DFT results

At the PBEsol + non-self-consistent spin-orbit coupling on rescaled r2SCAN geometries level, an unsupported (100) film with a thickness of 0.55 nm, made of iridium monosilicide [Pnma] (6 atomic planes, both surfaces ending in Si 1.00 Å above the adjacent Ir plane as cut) shows a g(E_F), electronic density of states per atom at the Fermi level of 0.611 states/(eV atom). At the DFT-PBEsol level, a freestanding NW (wire axis ∥ [111], D = 1.06 nm) of cobalt aluminide [Pm-3m] (38-atom Al19Co19 repeat unit) shows a g(E_F), electronic density of states per atom at the Fermi level of 0.564 states/(eV atom). At the PBEsol on rescaled r2SCAN geometries level, an unsupported (10-10) film with a thickness of 1.17 nm, made of ruthenium metal [P6_3/mmc] (atomic layers: 10, termination: Ru on both faces, cut 0.78 Å above the adjacent layer, top-face adsorbate: ordered N, 8.7 at./nm²) (remark: functionals differ widely on its moments) shows a N(E_F) per atom of the conductor of 1.17 states/(eV atom). At the r2SCAN on PBEsol geometries level, hafnium atoms randomly occupying silicon lattice sites in hafnium disilicide [Cmcm] (Si-site fraction 9%, overall site fraction 5.9/100) (remark: many defects may have changed form on relaxing; a cell changed shape, which a film might not allow) shows a g(E_F), electronic density of states per atom at the Fermi level of 0.29 states/(eV atom).